| Compound | Space group | System | Method | Distance from C to Si (the 4 nearest Si) [Å] | Stretching force constant between C and Si (the 4 nearest Si) [eV/Å²] |
|---|---|---|---|---|---|
| 4H-SiC | P63mc | polytype 4H, cubic (k) C lattice site | HSE06 | 1.88 | 10.6 |